When carbon adatom layer on the silicon-terminated (111) surface of TiSi2 in the C54 structure (slab area 1.36 × 10⁻¹⁴ cm² per cell) is calculated with rev-vdW-DF2, the Φ at 0.7 adsorbates per nm² is 4.70 eV, the adsorbate Bader charge, averaged over the adlayer, at 0.7 adsorbates/nm² is -2.24 e, the Φ at 4.4 adsorbates per nm² is 4.83 eV and the adsorbate Bader charge, averaged over the adlayer, at 4.4 adsorbates/nm² is -2.24 e.
When Cu(100) slab, initially bare, with N surface coverage of 1.0 atoms per square nanometre (periodic surface cell, 1.01 nm² in area) is calculated with r2SCAN+rVV10 (remark: this method missed its lab check on level shifts), the E_vac − E_F is 4.69 eV and the change in work function from the unmodified surface is 0.10 eV.
We ran rev-vdW-DF2//r2SCAN+rVV10 on W(110) slab, initially bare, with H surface coverage of 3.5 atoms per square nanometre (periodic surface cell, 0.85 nm² in area) (remark: r2SCAN+rVV10 missed its lab check on level shifts) and found that its E_vac − E_F is 4.92 eV and its change in work function from the unmodified surface is -0.07 eV.
We ran rev-vdW-DF2 on CHC on CoSi2(110) with mixed Co/Si termination (slab area 1.21 × 10⁻¹⁴ cm² per cell) (remark: the surface itself rearranges) and found that its Φ at 13.2 adsorbates per nm² is 3.03 eV and its adsorbate Bader charge, averaged over the adlayer, at 13.2 adsorbates/nm² is -1.33 e.
We ran rev-vdW-DF2 on CN(ads) on Mo(111) (slab area 1.2 × 10⁻¹⁴ cm² per cell) and found that its Φ at 7.5 adsorbates per nm² is 4.89 eV, its adsorbate Bader charge, averaged over the adlayer, at 7.5 adsorbates/nm² is -1.39 e, its Φ at 9.2 adsorbates per nm² is 5.94 eV and its adsorbate Bader charge, averaged over the adlayer, at 9.2 adsorbates/nm² is -1.28 e.
When a layer of ethylbenzene adsorbed on the Ru(0001) surface (1.02 nm² cell, PhEt: ethylbenzene) is calculated with rev-vdW-DF2, the Φ at 1.0 adsorbates per nm² is 4.12 eV, the adsorbate Bader charge, averaged over the adlayer, at 1.0 adsorbates/nm² is -0.36 e, the Φ at 2.0 adsorbates per nm² is 3.59 eV, the adsorbate Bader charge, averaged over the adlayer, at 2.0 adsorbates/nm² is -0.50 e, the Φ at 2.9 adsorbates per nm² is 3.42 eV and the adsorbate Bader charge, averaged over the adlayer, at 2.9 adsorbates/nm² is -0.57 e.
When a self-supporting film (orientation (110), thickness 1.42 nm) of cubic AlNi (Pm-3m) (7 ML thick) is calculated with RPBE on rescaled r2SCAN geometries (remark: this method missed its lab check on elements' work functions), the electron work function is 4.63 eV.
When Al(111) slab, initially bare, with Br surface coverage of 3.6 atoms per square nanometre (periodic surface cell, 0.83 nm² in area) is calculated with RPBE//r2SCAN+rVV10 (remark: r2SCAN+rVV10 missed its lab check on level shifts), the E_vac − E_F is 4.82 eV and the change in work function from the unmodified surface is 0.80 eV.
When Ir(111) slab, initially bare, with F surface coverage of 3.9 atoms per square nanometre (periodic surface cell, 0.76 nm² in area) is calculated with rev-vdW-DF2//r2SCAN+rVV10 (remark: r2SCAN+rVV10 missed its lab check on level shifts), the E_vac − E_F is 6.86 eV and the change in work function from the unmodified surface is 1.09 eV.
We ran rev-vdW-DF2 on EtCp-covered Rh(211) (slab area 1.07 × 10⁻¹⁴ cm² per cell) and found that its Φ at 0.9 adsorbates per nm² is 4.29 eV, its adsorbate Bader charge, averaged over the adlayer, at 0.9 adsorbates/nm² is -0.13 e, its Φ at 1.9 adsorbates per nm² is 3.79 eV, its adsorbate Bader charge, averaged over the adlayer, at 1.9 adsorbates/nm² is -0.21 e, its Φ at 2.8 adsorbates per nm² is 3.76 eV and its adsorbate Bader charge, averaged over the adlayer, at 2.8 adsorbates/nm² is -0.26 e.
When an adsorbate layer of CHC on TaSi2(10-12) with Si termination (slab area 1.53 × 10⁻¹⁴ cm² per cell) is calculated with rev-vdW-DF2 (remark: the surface itself rearranges), the Φ at 6.5 adsorbates per nm² is 4.05 eV, the adsorbate Bader charge, averaged over the adlayer, at 6.5 adsorbates/nm² is -2.07 e, the Φ at 9.2 adsorbates per nm² is 3.98 eV, the adsorbate Bader charge, averaged over the adlayer, at 9.2 adsorbates/nm² is -2.06 e, the Φ at 11.8 adsorbates per nm² is 3.53 eV and the adsorbate Bader charge, averaged over the adlayer, at 11.8 adsorbates/nm² is -1.64 e.
When a self-supporting film (orientation (100), thickness 2.94 nm) of cubic Pt (Fm-3m) (15 ML thick) is calculated with GGA-PBEsol (remark: this method missed its lab check on elements' work functions), the electron work function is 5.81 eV.
We ran PBEsol on rescaled r2SCAN geometries on a free-standing 1.05 nm thick (110) film of RuAl (Pm-3m) (5 atomic layers, with 7.9 N atoms/nm² adsorbed in an ordered layer on the top face) (remark: this method missed its lab check on elements' work functions) and found that its mean work function φ (upper and lower surfaces) is 5.24 eV.
When the Si-terminated hexagonal MoSi2(10-11) surface with a layer of adsorbed Mo atoms (slab area 1.07 × 10⁻¹⁴ cm² per cell) is calculated with rev-vdW-DF2 (remark: the surface itself rearranges; at best metastable in rev-vdW-DF2; lies above a mixture of thinner and denser layers in rev-vdW-DF2; may be far too high, as forms that rebuild the surface were set aside), the Φ at 11.2 adsorbates per nm² is 4.42 eV, the adsorbate Bader charge, averaged over the adlayer, at 11.2 adsorbates/nm² is 0.08 e, the Φ at 13.1 adsorbates per nm² is 4.24 eV and the adsorbate Bader charge, averaged over the adlayer, at 13.1 adsorbates/nm² is 0.07 e.